DFT results

DFT (r2SCAN) gives CaNb<sub>2</sub>O<sub>4</sub> (Pbcm, No. 57) a highest polar longitudinal frequency of 716 cm-1.

PBEsol+U gives ZnVO<sub>3</sub> (Cmcm, No. 63) a highest polar longitudinal frequency of 1049 cm-1.

DFT (r2SCAN) predicts that RhSbSe (P2<sub>1</sub>3, No. 198) has a highest polar longitudinal frequency of 255 cm-1.

r²SCAN and r²SCAN+rVV10 predicts that BaZnGeSe<sub>4</sub> (Ama2, No. 40) has a highest polar longitudinal frequency of 305 cm-1.

r²SCAN and HSE06 predicts that SrPdRhO6 (P312) has a highest polar longitudinal frequency of 642 cm-1.

r²SCAN+rVV10 and HSE06 predicts that Mg<sub>4</sub>MnSe<sub>5</sub> (Cm, No. 8) has a highest polar longitudinal frequency of 341 cm-1.

DFT (r2SCAN) gives In<sub>2</sub>GeS<sub>4</sub> (Pnma, No. 62) a highest polar longitudinal frequency of 342 cm-1.

DFT (r2SCAN) predicts that Ho<sub>3</sub>Al<sub>5</sub>O<sub>12</sub> (Ia-3d, No. 230) has a highest polar longitudinal frequency of 860 cm-1.

r²SCAN and r²SCAN+rVV10 predicts that ordered Cd<sub>0.5</sub>Zn<sub>0.5</sub>Se (R3m, No. 160) has a highest polar longitudinal frequency of 240 cm-1.

DFT (r2SCAN) gives Nb<sub>2</sub>Pt<sub>3</sub>S<sub>8</sub> (Pbam, No. 55) a highest polar longitudinal frequency of 405 cm-1.

DFT (r2SCAN) gives LiBeBO3 (P-1) a highest polar longitudinal frequency of 1509 cm-1.

r²SCAN and r²SCAN+rVV10 predicts that cubic sodium selenoantimonate (I-43m, No. 217) has a highest polar longitudinal frequency of 267 cm-1.